Calculations on one Ne atom in amorphous InGaZnO4 (at one cell's bottleneck, in a ring of 2 Ga, 2 In, 1 Zn and 5 O atoms, centred 1.46 Å from the nearest atom of the undisturbed glass, closest contact Ne to O 2.22 Å) with r2SCAN+rVV10 (remark: a learned potential made the glass; bonds of the glass change; the top is approximate, as no saddle converged) yield a site-to-site jump distance across the barrier of 5.3 Å, a largest shift in position of a glass atom from before to after the hop of 0.4 Å, a barrier height of that single hop above the higher of its two minima, at coarser numerical settings of 1.24 eV and an energy barrier for that single jump from its lower-energy side at coarser settings of 2.16 eV.

Calculations on gaseous Ni(CO)2(NCMe) (name: (acetonitrile)dicarbonylnickel) with B2GP-PLYP-D3(BJ)//ωB97X-D3(BJ) (remark: not checked against measurements; the double hybrid and the other functionals disagree) yield a vertical ionization potential of 9.53 eV and an adiabatic IE with rearrangement upon ionization of 7.97 eV.

With HSE06-D3(BJ)//r2SCAN+rVV10, we obtain for the etch reaction LaCl3(s) + 2 HBr(g) → LaClBr2(g) + 2 HCl(g) of LaCl3 bulk [P63/m] (remark: only r2SCAN+rVV10 has a lab check's verdict) an overall energy of reaction per atom etched of 3.50 eV.

Calculations on Al(C2H5)2I on Al/Cu-terminated η2-CuAl(001) (axis setting b < c < a) with r2SCAN+rVV10//rev-vdW-DF2 (remark: the same calculation in rev-vdW-DF2 missed its lab check) yield an E_ads (negative if bound) of -2.06 eV and a reaction energy to form it from solid aluminum and gaseous CH4, HI and H2 of 0.04 eV.

Calculations on the reaction IrCp(CO)2* → Ir(cyclo[CCHCHCHCH])(CO)2* + H* on Ir(111) precovered with 1.2 (Cp) per nm² (1.61 nm² surface supercell) with rev-vdW-DF2 (remark: this method missed its lab check on clean surfaces' barriers) yield a transition-state energy relative to the gas-phase reactant of -2.60 eV and a TS energy shift, covered minus clean surface, gas-referenced of 0.26 eV.

With ωB97M-V/C-PCM//B3LYP-D4, we obtain for Ge-Si bond breaking by H2O in the water-solvated Ge(OH)F2-SiH3 cluster model of SiGe (alternative associative route rather than the lowest found, in neat water with 3 additional explicit waters) (remark: this method missed its lab check; rough, as a constrained structure stands in for a saddle; ωB97M-V's barriers for Ge and SiGe are far above those from measured etch rates) a Gibbs free energy of activation ΔG‡ at 25 °C for the greatest climb from the reactants or any previously reached minimum of 210.9 kJ/mol.

Calculations on orthorhombic disilicon dinitride oxide [No. 36] (sinoite structure, axes c < b < a, shear on (100) along [001], other stresses relaxed) with r2SCAN (remark: on a k-mesh that may miss the band edges) yield a computed bandgap under a shear strain of 0% of 5.64 eV, a computed bandgap under a shear strain of 1.4% of 5.64 eV, a computed bandgap under a shear strain of 3.5% of 5.63 eV, a computed bandgap under a shear strain of 7% of 5.57 eV, a computed bandgap under a shear strain of 10.5% of 5.48 eV and a computed bandgap under a shear strain of 14% of 5.34 eV.

With B3LYP-D4/C-PCM, we obtain for the intermediate minimum along the reaction coordinate for Hf–O scission by HF in the water-solvated HfO2 model cluster Hf(OH)F2-OHf(OH)3 (3 further explicit waters, etchant at 1 mol/L, a path on which the metal first binds the new group; at this point: with the bond whole and a new group other than water on the metal) a d(Hf–O) for the bond to the leaving group of 2.165 Å.